Q: What does DFT-PBEsol give for a neutral oxygen interstitial in orthorhombic MoAl2 in Cmcm (supercell size: 36 atoms)?
A: The electronic density of states near the Fermi level (within about 0.4 eV) is 0.336 states/eV per atom.

Q: What does DFT-PBEsol give for silver at the bismuth position in trigonal Ni2In2Bi in P3m1 (1 of 6 replaced)?
A: The electronic density of states near the Fermi level (within about 0.4 eV) is 0.455 states/eV per atom.

Task: estimate the SOGGA result for Ag substituting for Au in La2Ni4AuSb3 in P-4m2 (1 in 4).
Answer: electronic density of states near the Fermi level (within about 0.4 eV) 0.577 states/eV per atom

Task: estimate the hybrid DFT (HSE06) result for a neutral Mg vacancy (site 3 of 5) in Mg14InSn in P4/mmm (32-atom cell).
Answer: electronic density of states near the Fermi level (within about 0.4 eV) 0.355 states/eV per atom

Task: estimate the HSE12s result for triclinic La2Y3ScTe6 in P-1.
Answer: electronic density of states near the Fermi level (within about 0.4 eV) 0.555 states/eV per atom

Task: estimate the DFT-PBEsol result for hexagonal Zr3PdPtNiAl3 in P-6.
Answer: electronic density of states near the Fermi level (within about 0.4 eV) 0.496 states/eV per atom

Task: estimate the DFT-PBEsol result for orthorhombic CuAsSe in Pnma.
Answer: electronic density of states near the Fermi level (within about 0.4 eV) 0.167 states/eV per atom

Task: estimate the optB88-vdW result for a neutral Ti vacancy in Ba2Ti2O5 in P4/mmm (36-atom cell).
Answer: electronic density of states near the Fermi level (within about 0.4 eV) 0.335 states/eV per atom

Q: What does hybrid DFT (HSE06) give for gold at the palladium position (site 5 of 7) in orthorhombic Pd13Ag3 in Amm2 (1 of 26 replaced)?
A: The electronic density of states near the Fermi level (within about 0.4 eV) is 0.941 states/eV per atom.

Task: estimate the hybrid DFT (HSE06) result for orthorhombic CrPd6In in Pmmm.
Answer: electronic density of states near the Fermi level (within about 0.4 eV) 0.530 states/eV per atom and largest local spin magnetic moment μ_spin 3.531 Bohr magnetons

Q: What does DFT-PBEsol give for hexagonal Ta2PdAl3 in P6_3/mmc?
A: The electronic density of states near the Fermi level (within about 0.4 eV) is 0.392 states/eV per atom, the VRH shear modulus G is 111.0 GPa, the Young's modulus E in the Hill approximation is 276.1 GPa, the C11 is 318.7 GPa, the C12 is 88.03 GPa and the C13 is 113.4 GPa.

Q: What does hybrid DFT (HSE06) give for a neutral tin vacancy defect in tetragonal TiMoSn in I4/mmm (supercell size: 30 atoms)?
A: The electronic density of states near the Fermi level (within about 0.4 eV) is 0.563 states/eV per atom.

Task: estimate the r2SCAN-L result for YbPdIr in Imma.
Answer: electronic density of states near the Fermi level (within about 0.4 eV) 0.568 states/eV per atom

Q: What does hybrid DFT (HSE06) give for rutile VO2 in P4_2/mnm (remark: doubtful: the cells may be in different spin or electronic states, so their differences needn't come from the stated change)?
A: The electronic density of states near the Fermi level (within about 0.4 eV) is 0.028 states/eV per atom.

Task: estimate the HSE12s+SOC result for hexagonal Pd2Ge in P-62m.
Answer: electronic density of states near the Fermi level (within about 0.4 eV) 0.182 states/eV per atom

Task: estimate the HISS result for monoclinic Ta2Mo2Se7Te in Pm.
Answer: electronic density of states near the Fermi level (within about 0.4 eV) 0.368 states/eV per atom

Task: estimate the optB88-vdW result for monoclinic NbWS2Se2 in C2/m.
Answer: electronic density of states near the Fermi level (within about 0.4 eV) 0.521 states/eV per atom

Task: estimate the DFT (r2SCAN) result for trigonal Sr3ScTa2O9 in P-3m1.
Answer: electronic density of states near the Fermi level (within about 0.4 eV) 0.189 states/eV per atom

Task: estimate the BLYP result for a neutral nickel vacancy defect (next to 4 Al, 4 Cu and 6 Ni) in tetragonal Ni3CuAl2 in P4/mmm (supercell size: 24 atoms) (remark: doubtful: the average over energy may be far from the value at the Fermi level itself, and can even change the other way).
Answer: electronic density of states near the Fermi level (within about 0.4 eV) 0.451 states/eV per atom

Q: What does DFT-PBEsol give for chromium at the tungsten position in hexagonal WAl5 in P6_322 (1 of 6 replaced)?
A: The electronic density of states near the Fermi level (within about 0.4 eV) is 0.206 states/eV per atom.

Task: estimate the DFT-PBEsol result for germanium at the gallium position (site 1 of 3) in monoclinic Ca3Ga5 in P2_1/m (1 of 20 replaced).
Answer: electronic density of states near the Fermi level (within about 0.4 eV) 0.329 states/eV per atom

Task: estimate the DFT (r2SCAN) result for rhombohedral Ti3Cu3S8 in R-3m.
Answer: electronic density of states near the Fermi level (within about 0.4 eV) 0.377 states/eV per atom, VRH shear modulus G 27.17 GPa, Young's modulus E in the Hill approximation 74.46 GPa, C11 152.2 GPa, C12 68.18 GPa and C13 65.47 GPa

Q: What does DFT-PBEsol give for selenium at the arsenic position in monoclinic InAl3N3As in Pm (1 of 4 replaced)?
A: The electronic density of states near the Fermi level (within about 0.4 eV) is 0.104 states/eV per atom.

Task: estimate the r2SCAN+rVV10 result for gallium at the antimony position (6-fold site) in kagome metal KV3Sb5 (1 of 15 replaced).
Answer: electronic density of states near the Fermi level (within about 0.4 eV) 0.523 states/eV per atom